formula	system	method	remark	Al 2p3/2 binding energy (referenced to the vacuum level of the adsorbate-free surface, calibrated to one measured line) [eV]
F/AlN(0001) at θ = 0.75 F per surface Al	surface Al atom (bonded to 3 N and F; 1.8 Å below the adsorbate-free surface's top heavy atom) beside intact adsorbed EtSH, coverage 1.00 per nm²	r²SCAN ΔSCF on r²SCAN+rVV10 geometries	its lab check passed, but had no case like this; the slab has an unscreened polarization field; the slab's own field lowers the top's lines by roughly 0.55 eV against the substrate's; its calibration, in a metal, may not carry over; a bond of the surface opens	80.89
hydroxylated α-Al2O3(0001), with 15.3 bridging OH per nm²	Al atom (bonded to 4 Cl) of intact adsorbed Al2Cl6, coverage 0.73 per nm²	PBEsol ΔSCF on r²SCAN+rVV10 geometries	its lab check passed, but had no case like this; partly dissociated, with a bond stretched by over 18%; its calibration, in a metal, may not carry over	78.53